DFT results

Compound, Case, Functional, Remark, "Layer-6-to-top-layer segregation energy at an adatom-bearing site, negative if favourable [eV]"
clean Ge(111)-2×2 with adatoms, "neutral Se atom on Ge's site, 1.66 nm² cell", HSE06-D3(BJ)//r2SCAN+rVV10, r2SCAN+rVV10 missed its lab check; includes a rearrangement of the surface, -1.97